Q: What does HSE06@PBE give for the (010) surface of LiBO2 in P21/c (10.9 Å film)?
A: The valence band maximum below the vacuum level is 7.80 eV.

Q: What does DFT (PBE) give for a (0 1 0) slab of ordered Hf$_{0.5}$Ti$_{0.5}$Si in Pmc2$_{1}$ (5.1 Å thick layer)?
A: The vacuum work function is 4.12 eV.

Q: What does PET-OMat-S+D3(BJ) (machine-learned potential) give for In3GaSe3S in Pm?
A: The volume is 27.3 A^3/atom.

Q: What does DFT (PBEsol) give for a neutral vacant aluminum site (site 3 of 3) in Al$_{3}$Ga$_{2}$InP$_{6}$ in Cm (36-atom supercell, referenced to the pure elements)?
A: The energy of formation is 3.67 eV.